{"formula": "Ba3La2(CO3)5F2", "sg": "C2/m, monoclinic", "xc": "DFT-r2SCAN", "frequency ω of the strongest infrared-active mode [1/cm]": 1429, "intensity of the strongest IR band [km/mol]": 5914, "total intensity of the IR-active modes [km/mol]": 19468, "frequency of the highest polar LO mode [1/cm]": 1551}
{"formula": "SrB2C2", "sg": "I4/mcm, tetragonal", "xc": "r2SCAN + SOC", "remark": "The undoped crystal's own electrons and holes change the coefficient by 10 μV/K or more up to 10¹⁸ per cm³ at 600 K and up to 10¹⁹ at 900 K, and the second set's often at heavier doping and lower temperature too. Those values hang on the gap, and on giving electrons and holes the same relaxation time. r2SCAN usually makes a gap too narrow. HSE06 gives these bands a gap of 0.85 eV", "intrinsic conductivity per unit relaxation time (σ/τ) at T = 300 K [×10¹⁸ per Ω m s]": 8.4e-05, "intrinsic conductivity per unit relaxation time (σ/τ) at T = 600 K [×10¹⁸ per Ω m s]": 0.051, "intrinsic conductivity per unit relaxation time (σ/τ) at T = 900 K [×10¹⁸ per Ω m s]": 0.58}